{"compound": "Si-Si cleavage by OH⁻(aq) in silicon modeled as the SiH3-SiH3 cluster", "system": "1 M etchant, 4 more waters treated explicitly, associative channel", "method": "ωB97M-V/SMD//B3LYP-D4", "remark": "this method missed its lab check", "G(reactant complex) − G(separated reactants) at 25 °C [kJ mol⁻¹]": 29.5, "Gibbs free energy change at 25 °C from the separated reactants to transition state 1 (Si-O bond-forming step) [kJ mol⁻¹]": 43.6, "Gibbs free energy of the first intermediate (adduct) relative to the separated reactants at 25 °C [kJ mol⁻¹]": 33.6, "ΔG(TS2, Si–Si cleavage) vs. separated reactants at 25 °C [kJ mol⁻¹]": 40.2, "second-intermediate free energy referenced to the free reactants (bond broken, entering group bonded to the centre, 25 °C) [kJ mol⁻¹]": 23.7, "ΔG‡ for H transfer via TS3 measured from the separated reactants at 25 °C [kJ mol⁻¹]": 25.1}